Calculated properties

Compound & Symmetry & Case & Theory & Remark & Result \\
\hline
MnBi$_{2}$Te$_{4}$ & R-3m, no. 166 & 2D form, 2 layers & MACE-MPA-0+D3(BJ) (machine-learned potential) & - & cleavage energy 0.5 J/m2 \\
MnFeCo & Fmm2 & (100) surface, 5.5 Å film & GGA-PBEsol & doubtful & net magnetic moment 2.1 μB/atom \\
Ni$_{2}$TlSe$_{2}$ & I4/mmm, no. 139 & - & GGA-PBE & doubtful: it includes the strain energy of another functional's geometry & formation energy -0.2 eV/atom \\
RbCuBr3 & Pbcn & (010) surface, 18.3 Å film & r²SCAN & not the ground state & electron affinity 4.9 eV \\